First-principles data

hexagonal intermetallic Cu₂CdSn (#187) was studied in MACE-MPA-0 (machine-learned potential), where its B0 equals 67 GPa.